Computed values

formula	space group	system	functional	remark	low-temperature effective formation energy at exact stoichiometry [eV]
Ni5Al3	Cmmm	Al vacancy, the 2b Al site, with the a axis shorter than b	PBEsol + dilute-defect thermodynamics	not checked against measurements	1.61
TiSi2 (titanium disilicide)	Cmcm, no. 63	Si interstitial	r2SCAN + dilute-defect thermodynamics	not checked against measurements	4.32
Al3 Hf1	I4/mmm, no. 139	antisite Al on the Hf sublattice, Al3Ti-type structure	PBEsol + dilute-defect thermodynamics	not checked against measurements	1.87
Ti5Si3	P63/mcm	Si on Ti's site, the 6g Ti site	PBEsol + dilute-defect thermodynamics	not checked against measurements	4.04